Computed values

Within r2SCAN+rVV10, RhCo2Al3 (P4/mmm) is found to have a density of states within about 0.4 eV of the Fermi level of 0.306 states/eV per atom, a spin polarisation near the Fermi level of 39.04 % and a largest spin moment on one atom of 0.432 μB. GaAl5N5P (P3m1) (+3% biaxial strain in the (0001) plane, other dimensions held) was studied in r2SCAN, where its density of states within about 0.4 eV of the Fermi level equals 0.034 states/eV per atom, its energy relative to the unstrained cell equals 23.43 meV/atom and its mean in-plane stress, positive in tension equals 10.63 GPa. Within OFR2, WBiO4 (Pnc2) is found to have a density of states within about 0.4 eV of the Fermi level of 0.266 states/eV per atom. Within HSE06, Ti3NbCu2Al6 (R3m) is found to have a density of states within about 0.4 eV of the Fermi level of 0.535 states/eV per atom and an energy of mixing from Nb2CuAl3 and Ti2CuAl3 in the R-3m structure of 31.21 meV/atom. Within r2SCAN+SOC, Ga2AlSb3 (F222, no. 22) is found to have a density of states within about 0.4 eV of the Fermi level of 0.368 states/eV per atom. Ta2NbAu (P4/mmm, no. 123) was studied in LDA (VWN), where its density of states within about 0.4 eV of the Fermi level equals 0.878 states/eV per atom. Within r2SCAN, B8 AlAs (remark: doubtful) is found to have a density of states within about 0.4 eV of the Fermi level of 0.215 states/eV per atom. LaRh2Pt3 (Cmmm, no. 65) was studied in PBEsol+SOC, where its density of states within about 0.4 eV of the Fermi level equals 0.822 states/eV per atom. NiW3B4 (Cm, no. 8) was studied in HSE06, where its density of states within about 0.4 eV of the Fermi level equals 0.255 states/eV per atom and its highest zone-centre vibration of the computed cell equals 762.8 cm⁻¹. In6Bi3Te2Se (C2/m, no. 12) was studied in WC, where its density of states within about 0.4 eV of the Fermi level equals 0.425 states/eV per atom. CaYIr4 (F-43m) was studied in HSE06, where its density of states within about 0.4 eV of the Fermi level equals 0.599 states/eV per atom. Within N12, NbPt2 (Immm) is found to have a density of states within about 0.4 eV of the Fermi level of 0.589 states/eV per atom. In2CuGa3O6 (C2/m, no. 12) (-3% biaxial strain in the (001) plane) was studied in N12, where its density of states within about 0.4 eV of the Fermi level equals 0.218 states/eV per atom. SrCuO2 (Cmcm, no. 63) was studied in PBEsol, where its density of states within about 0.4 eV of the Fermi level equals 0.640 states/eV per atom, its spin polarisation near the Fermi level equals -3.45 % and its largest spin moment on one atom equals 0.086 μB. Pt4Pd6LiAu (I4/mmm, no. 139) was studied in BEEF-vdW, where its density of states within about 0.4 eV of the Fermi level equals 1.400 states/eV per atom. Ti2CuAl3 (R-3m) was studied in r2SCAN, where its density of states within about 0.4 eV of the Fermi level equals 0.508 states/eV per atom, its spin polarisation near the Fermi level equals -32.69 %, its highest zone-centre vibration of the computed cell equals 531.9 cm⁻¹ and its largest spin moment on one atom equals 0.812 μB.